Simulation summary

## Ba1 Hf4 N6 (space group Cmcm)
r2SCAN results
average partial charge on barium by Bader partitioning: 1.40 e
average partial charge on hafnium by Bader partitioning: 2.36 e
average partial charge on nitrogen by Bader partitioning: -1.81 e